Simulation summary

- ScF$_{3}$(100) at its fivefold site, reaction Sc* + 3 F* + 3 Hdmae(g) → Sc vacancy + Sc(dmae)3(g) + 3 HF(g) (dmae = 2-dimethylaminoethoxide) at a top Sc atom (originally bonded to 5 F), 1.62 nm² slab cell: rev-vdW-DF2//r2SCAN+rVV10 (remark: r2SCAN+rVV10 missed its lab check on which materials etch; includes a rearrangement of the surface; the vacancy's form may be peculiar to r2SCAN+rVV10) overall reaction energy per atom removed 5.08 eV
- β-ZrF4(100) with one added ZrF4 unit, reaction Zr* + 4 F* + THF(g) → ZrF4(THF)(g) at the added Zr atom (originally bonded to 6 F), 1.54 nm² cell: RPBE//r2SCAN+rVV10 (remark: not checked against measurements) overall reaction energy per atom removed -0.69 eV
- bulk solid PbF$_{2}$ (space group Fm-3m), etch reaction PbF2(s) + HCOOH(g) → PbF(HCOO)(g) + HF(g): HSE06-D3(BJ)//r2SCAN+rVV10 (remark: only r2SCAN+rVV10 has a lab check's verdict) overall reaction energy per atom removed 2.20 eV
- bulk solid SnF$_{4}$ (space group I4/mmm), etch reaction SnF4(s) + 2 C2H6(g) → SnF2(C2H5)2(g) + 2 HF(g): ωB97M-V//r2SCAN+rVV10 (remark: only r2SCAN+rVV10 has a lab check's verdict) overall reaction energy per atom removed 2.89 eV